Simulation summary

Q: What does LDA give for trigonal CdPb2Se2Te [P-3m1] (remark: doubtful: the gap is so narrow that the bands may be inverted)?
A: The hole effective mass (harmonic mean over directions) is 0.660 m₀.

Task: estimate the r2SCAN result for Mg2CdZnO4 [R3m].
Answer: hole effective mass (harmonic mean over directions) 1.170 m₀